Computed values

## cubic SrTiO3 (Pm-3m), -4.5% biaxial strain in the (111) plane
GLLB-SC results
hole mass (harmonic mean over directions): 1.543 m_e

## BiInSe<sub>2</sub>Te (R3m)
PBE+D3(BJ) results
hole mass (harmonic mean over directions): 0.430 m_e
shear modulus (Hill average): 14.50 GPa
Young's modulus (Hill average): 38.50 GPa
elastic constant C11: 74.44 GPa
elastic constant C12: 34.24 GPa

## InN<sub>3</sub>Sc<sub>2</sub> (P-3m1)
PBE results
hole mass (harmonic mean over directions): 0.410 m_e
shear modulus (Hill average): 114.4 GPa
Young's modulus (Hill average): 285.0 GPa
elastic constant C11: 374.6 GPa
elastic constant C12: 103.5 GPa

## Hf<sub>3</sub>O<sub>8</sub>Zr (P-4m2), biaxially strained by +0.8% in the (100) plane
PBEsol results
remark: doubtful
hole mass (harmonic mean over directions): 1.156 m_e

## MgO<sub>4</sub>Y<sub>2</sub> (I4/mmm)
r2SCAN results
remark: doubtful
hole mass (harmonic mean over directions): 1.261 m_e

## Ge<sub>3</sub>Si<sub>11</sub> (Imm2)
r²SCAN+rVV10 results
hole mass (harmonic mean over directions): 0.199 m_e

## GeRu<sub>4</sub>Si<sub>3</sub> (R3)
r²SCAN+rVV10 results
remark: doubtful: the gap is so narrow that the bands may be inverted
hole mass (harmonic mean over directions): 1.327 m_e

## AlGaO<sub>3</sub> (R3m), (11-20) in-plane biaxial strain of +1.6%, no out-of-plane cell relaxation
PBE results
hole mass (harmonic mean over directions): 0.751 m_e
energy relative to the unstrained cell: 6.703 meV/atom
mean in-plane stress, positive in tension: 6.562 GPa

## α-LiH2N (I-4), at 2 GPa
GLLB-SC results
hole mass (harmonic mean over directions): 5.035 m_e

## Al<sub>2</sub>InO<sub>6</sub>Sc (R3)
revTPSS results
hole mass (harmonic mean over directions): 2.012 m_e

## α-Si3N4 (P31c), +2.4% uniaxial strain along [0001]
PBE results
hole mass (harmonic mean over directions): 1.520 m_e
uniaxial stress, positive in tension: 8.905 GPa

## PbZrO3 (Pm-3m), at 5 GPa
rev-vdW-DF2 results
remark: doubtful
hole mass (harmonic mean over directions): 1.569 m_e

## ZrPtS4 (C2/m)
r²SCAN+rVV10 results
remark: doubtful
hole mass (harmonic mean over directions): 1.115 m_e

## PbSSeSn, isolated sheet, biaxially strained in plane by -0.75%
GLLB-SC results
hole mass (harmonic mean over directions): 0.198 m_e

## lithium zinc phosphide (F-43m), biaxially strained by -1% in the (001) plane
mBJ results
hole mass (harmonic mean over directions): 0.313 m_e

## wurtzite aluminium nitride
PBE results
hole mass (harmonic mean over directions): 0.666 m_e